Calculated properties

Within GGA-PBE, O-site F ($\mathrm{F_{O}}$) (next to 5 Li and 1 Mo) in monoclinic GeLi$_{6}$MoO$_{8}$ (P2, #3) (12.5% F doping) is found to have a total spin moment per cell of 1 Bohr magnetons.